First-principles data

At the r²SCAN level, the Mn_Al defect in Nb₂AlC MAX phase (space group P6₃/mmc) (1/8 substitution) shows a substitution energy of 1.15 eV. According to r2SCAN+D4, the Ga_Si defect in monoclinic barium thiosilicate (space group P2₁/m) (1/4 substitution) has a substitution energy of 1.79 eV.